| formula | space group | system | functional | result |
|---|---|---|---|---|
| Cd₃F₂Br₂Cl₂ | #69 | -1% [010] uniaxial strain | PBEsol | strain energy per atom 0.362 meV/atom; σ (uniaxial, tension positive) -0.428 GPa |
| CuAl₃ | #123 | - | MACE-MPA-0 (machine-learned potential) | lowest zone-centre optic mode frequency (negative when imaginary) 86.41 1/cm |
| W₃GeSi₅ | #8 | biaxial ε∥ = -2%, (010) plane | PBEsol | mean atomic volume 13 Å3/atom |
| Ta₃W₂N₅ | #38 | - | r2SCAN | enthalpy of formation -0.9 eV per atom |